r2SCAN+rVV10 predicts that C15H19N [P-1] has an energy separation ΔE to the next valence band of 0.00 eV.